Calculated properties

1. KSn$_{2}$I$_{5}$ (I4/mcm, tetragonal): r²SCAN+rVV10 G 8.8 GPa, tensile modulus 21.9 GPa, Poisson ratio (ν) 0.24, ρ 5.02 g/cm^3, inverse volume compressibility 14.0 GPa, elastic anisotropy index Aᵁ 0.53
2. Tl$_{3}$La$_{2}$BiS$_{6}$ (C2/m, monoclinic): r²SCAN+rVV10 G 23.2 GPa, tensile modulus 59.8 GPa, Poisson ratio (ν) 0.29, ρ 6.36 g/cm^3, inverse volume compressibility 46.9 GPa, elastic anisotropy index Aᵁ 1.1